At the DFT (PBEsol) level, a sheet of WTeS (remark: without LO-TO splitting) shows a highest zone-center phonon frequency of 396 cm-1. At the revPBE+D3(BJ) level, Si3P4 [P63] (remark: doubtful: it includes the strain energy of another functional's geometry) shows an energy relative to the I-43d structure of 83.89 meV/atom. At the DFT (PBEsol) level, Ta6PtPd [P4/mmm] shows a density of states within about 0.2 eV of the Fermi level of 0.961 states/eV per atom. According to MACE-MPA-0 (machine-learned potential), rhombohedral Mg2Ni3P [R-3m] (+0.5% [0001] uniaxial strain) has an energy relative to the unstrained cell of 0.226 meV/atom and a uniaxial stress, positive in tension of 1.110 GPa. According to DFT (PBEsol), hexagonal CdS (cadmium(II) sulfide) [P6_3mc] has a calculated band gap of 1.02 eV. Measurements on CdS (phase not stated) find a band gap of 2.42 eV (direct, bulk). According to DFT-LDA, cubic Zn2FeSi [Fm-3m] (at p = 12 GPa) has a net magnetic moment of 0.09 μB/atom. At the SevenNet-0 (machine-learned potential) level, trigonal SrLa2Sn3O9 [P-3m1] shows a volume of 15.2 Å³/atom. At the DFT (PBEsol) level, rhombohedral PbSnSbCl [R3m] (under biaxial strain of +2% in the (0001) plane, other dimensions fixed) shows a lowest optical phonon at the zone centre (negative if imaginary) of 45.01 cm⁻¹.